r²SCAN+rVV10 predicts that a zero-bias junction of FE Hf0.5Zr0.5O2(001) (Pca2_1) with Ti-terminated TiN(111) on both sides (8 cation planes thick, ordered alloy, rock-salt TiN strained to fit the film, single domain, polarization counted from cubic fluorite, with Ge in place of all the outermost cations at its top interface, polarized toward the top interface, planes counted from the interface that the polarization points away from) (remark: not checked against measurements; an interface reacted) has a LDOS at E_F (cation plane 7) of 0.0062 per eV per cation and a LDOS at E_F (cation plane 8) of 0.056 per eV per cation.
r²SCAN+rVV10 gives a shorted parallel-plate capacitor made of (0001)-oriented WZ Zn0.67Mg0.33O and (111)-oriented, silicon-terminated NiSi2 electrodes (8 cation planes thick, ordered alloy with zigzag chains of the rarer cation, fluorite-type NiSi2 strained to fit the film, abrupt single-domain model, planes counted from the interface that the polarization points away from) (remark: not checked against measurements) a LDOS at E_F (cation plane 7) of 0.0066 per eV per cation and a LDOS at E_F (cation plane 8) of 0.024 per eV per cation.
r²SCAN+rVV10 gives a wurtzite AlN(0001) thin film sandwiched between RuAl(110) electrodes under short-circuit conditions (8 cation planes thick, CsCl-type RuAl strained to fit the film, abrupt single-domain model, polarized from bottom to top, with one N vacancy in the outermost layer at the top interface, one per 83 Å², neutral cell, planes counted from the interface that the polarization points away from) (remark: not checked against measurements; the electrode is strained by up to 6.2%; an electrode reconstructed) a LDOS at E_F (cation plane 7) of 0.0042 per eV per cation and a LDOS at E_F (cation plane 8) of 0.021 per eV per cation.
r²SCAN+rVV10 gives a short-circuited SrRuO3/PbTiO3/SrRuO3 (001) capacitor with a tetragonal P4mm film and RuO2-terminated electrodes (film of 17 cation layers ending in PbO, SrRuO3 (cubic perovskite) electrodes matched to the film's in-plane lattice, ideal abrupt monodomain model, Ca substituted for every terminal cation at the top interface, polarized toward the bottom interface, layers indexed from the top interface) (remark: not checked against measurements) a LDOS at E_F (cation plane 7) of 2.8e-06 per eV per cation, a LDOS at E_F (cation plane 8) of 6.1e-07 per eV per cation, a LDOS at E_F (cation plane 9) of 2.8e-07 per eV per cation, a LDOS at E_F (cation plane 10) of 1.8e-06 per eV per cation, a LDOS at E_F (cation plane 11) of 9.2e-07 per eV per cation and a LDOS at E_F (cation plane 12) of 4.4e-05 per eV per cation.
r²SCAN+rVV10 predicts that a zero-bias junction of FE Hf0.5Zr0.5O2(001) (Pca2_1) with Ta-terminated TaN(111) on both sides (8 cation planes thick, ordered alloy, rock-salt TaN strained to fit the film, abrupt single-domain model, polarization counted from cubic fluorite, with 1 O added for each outermost cation at its top interface, polarized toward the top interface, planes counted from the interface that the polarization points away from) (remark: not checked against measurements; an electrode reconstructed) has a LDOS at E_F (cation plane 7) of 0.021 per eV per cation and a LDOS at E_F (cation plane 8) of 0.069 per eV per cation.
r²SCAN+rVV10 gives a shorted parallel-plate capacitor made of (0001)-oriented WZ Zn0.67Mg0.33O and (111)-oriented, zirconium-terminated ZrN electrodes (8 cation planes, ordered alloy, rarer cation in zigzag chains, ZrN (rock salt) strained to fit, one domain, plane index increasing along P from the interface it points away from) (remark: not checked against measurements; an interface reacted) a LDOS at E_F (cation plane 7) of 0.0064 per eV per cation and a LDOS at E_F (cation plane 8) of 0.015 per eV per cation.
r²SCAN+rVV10 gives a shorted capacitor of polar (Pca21) HfO2 (001) between Ir(110) electrodes (8 cation planes thick, fcc Ir strained to fit the film, abrupt single-domain model, polarization counted from cubic fluorite, polarized from bottom to top, with one O moved from the film's outermost layer into the electrode at the bottom interface, one per 79 Å², neutral cell, planes counted from the interface that the polarization points away from) (remark: not checked against measurements) a LDOS at E_F (cation plane 7) of 0.0054 per eV per cation and a LDOS at E_F (cation plane 8) of 0.10 per eV per cation.
r²SCAN+rVV10 predicts that a shorted capacitor of wurtzite Al0.67Sc0.33N (0001) on Pt(111) and under Ti(0001) (8 cation planes thick, ordered alloy with zigzag chains of the rarer cation, fcc Pt and hcp Ti strained to fit the film, single domain, polarized away from the top interface, planes counted from the interface that the polarization points away from) (remark: not checked against measurements; an electrode reconstructed; an interface reacted) has a LDOS at E_F (cation plane 7) of 0.010 per eV per cation and a LDOS at E_F (cation plane 8) of 0.020 per eV per cation.
r²SCAN+rVV10 predicts that a shorted FeCAP made of (001)-oriented Pca21 ZrO2 and Mo(110) electrodes (8 cation planes thick, bcc Mo strained to fit the film, abrupt single-domain model, polarization counted from cubic fluorite, with 1/2 O added for each outermost cation at its top interface, polarized toward the top interface, planes counted from the interface that the polarization points away from) (remark: not checked against measurements) has a LDOS at E_F (cation plane 7) of 0.0057 per eV per cation and a LDOS at E_F (cation plane 8) of 0.10 per eV per cation.
r²SCAN+rVV10 predicts that the Mo(110)/wz-Al0.67Sc0.33N(0001)/Mo(110) heterostructure under short-circuit conditions (8 cation planes thick, ordered alloy with zigzag chains of the rarer cation, bcc Mo strained to fit the film, abrupt single-domain model, with Ru in place of the metal of the electrode's first plane at its top interface, polarized toward the top interface, planes counted from the interface that the polarization points away from) (remark: not checked against measurements; an electrode reconstructed) has a LDOS at E_F (cation plane 7) of 0.0094 per eV per cation and a LDOS at E_F (cation plane 8) of 0.041 per eV per cation.
r²SCAN+rVV10 gives a shorted capacitor of tetragonal (P4mm) PbZr0.5Ti0.5O3 (001) between Co-ended CoAl(001) electrodes (17 cation planes thick, ending in (Zr,Ti)O2, ordered alloy, CsCl-type CoAl strained to fit the film, abrupt single-domain model, planes counted from the interface that the polarization points away from) (remark: not checked against measurements) a LDOS at E_F (cation plane 7) of 3.6e-06 per eV per cation, a LDOS at E_F (cation plane 8) of 3e-07 per eV per cation, a LDOS at E_F (cation plane 9) of 3.2e-07 per eV per cation, a LDOS at E_F (cation plane 10) of 5.2e-07 per eV per cation, a LDOS at E_F (cation plane 11) of 1.4e-06 per eV per cation and a LDOS at E_F (cation plane 12) of 1.1e-05 per eV per cation.
r²SCAN+rVV10 predicts that a shorted FeCAP made of (001)-oriented Pca21 Hf0.5Zr0.5O2 and W(110) electrodes (8 cation planes thick, ordered alloy, bcc W strained to fit the film, abrupt single-domain model, polarization counted from cubic fluorite, with Ti in place of the metal of the electrode's first plane at its top interface, polarized toward the top interface, planes counted from the interface that the polarization points away from) (remark: not checked against measurements) has a LDOS at E_F (cation plane 7) of 0.11 per eV per cation and a LDOS at E_F (cation plane 8) of 0.45 per eV per cation.
r²SCAN+rVV10 gives a shorted FeCAP made of (001)-oriented Pca21 Hf0.5Zr0.5O2 and Pd(110) electrodes (film thickness 8 cation planes, ordered cation arrangement, misfit strain taken up by fcc Pd, sharp interfaces, no domain walls, P measured from cubic fluorite and directed away from the interface at plane 1) (remark: not checked against measurements; an electrode reconstructed) a LDOS at E_F (cation plane 7) of 0.0037 per eV per cation and a LDOS at E_F (cation plane 8) of 0.044 per eV per cation.
r²SCAN+rVV10 gives a shorted capacitor of tetragonal (P4mm) PbZr0.5Ti0.5O3 (001) between O-ended IrO2(101) electrodes (11 cation planes thick, ending in (Zr,Ti)O2, ordered alloy, rutile IrO2 strained to fit the film, abrupt single-domain model, planes counted from the interface that the polarization points away from) (remark: not checked against measurements; the electrode is strained by up to 5.9%; an electrode reconstructed) a LDOS at E_F (cation plane 7) of 2.8e-05 per eV per cation, a LDOS at E_F (cation plane 8) of 0.00014 per eV per cation, a LDOS at E_F (cation plane 9) of 0.0011 per eV per cation, a LDOS at E_F (cation plane 10) of 0.010 per eV per cation and a LDOS at E_F (cation plane 11) of 0.044 per eV per cation.
r²SCAN+rVV10 predicts that a shorted parallel-plate capacitor made of (0001)-oriented WZ Ga0.67Sc0.33N and (111)-oriented, titanium-terminated TiC electrodes (8 cation planes, ordered alloy, rarer cation in zigzag chains, TiC (rock salt) strained to fit, one domain, plane index increasing along P from the interface it points away from) (remark: not checked against measurements; the electrode is strained by up to 6.3%; an interface reacted) has a LDOS at E_F (cation plane 7) of 0.022 per eV per cation and a LDOS at E_F (cation plane 8) of 0.081 per eV per cation.
r²SCAN+rVV10 gives a shorted capacitor of polar (Pca21) Hf0.5Zr0.5O2 (001) on Ti-ended TiN(111) and under Au(111) (8 cation planes thick, ordered alloy, rock-salt TiN and fcc Au strained to fit the film, abrupt single-domain model, polarization counted from cubic fluorite, polarized toward the top interface, planes counted from the interface that the polarization points away from) (remark: not checked against measurements; an electrode reconstructed) a LDOS at E_F (cation plane 7) of 0.0027 per eV per cation and a LDOS at E_F (cation plane 8) of 0.061 per eV per cation.